formula  space group  case  method  result
Ca2SnGeTe4  P2/m  -  HSE  E_f -0.93 eV atom⁻¹
GeSi2  P-3m1  at 1.5 GPa  r²SCAN  atomic volume 20.5 A^3/atom
Cu2HgGeS3Te  Cm  -  GGA-PBEsol  bulk modulus B_0 70 GPa
Pb3Zn3Se5Te  P3m1  -  HSE  calculated minimum direct band gap 1.690 eV; orientationally averaged effective hole mass (harmonic average) 0.758 m0